crystal & system & method & remark & initial-state O 1s core-level shift (CLS) from the mean O binding energy in the defect-free film [eV] & initial-state ΔBE(O 1s) vs. the same atom without the defect [eV] \\
\hline
amorphous InGaZnO$_4$ & O atom (bonded to 2 In and 2 Zn; 3.44 Å from the defect) at interstitial H (charge +1; as a hydroxyl; nearest metals Zn at 2.4 Å, In at 2.7 Å, In at 2.9 Å, Zn at 2.9 Å and In at 2.9 Å) & r²SCAN & not checked against measurements; a learned potential made the glass; includes a lasting rearrangement of the glass; without the cell's charged background, about 0.2 eV higher per unit of positive charge; with the core hole its sign may differ & 0.10 & 0.21 \\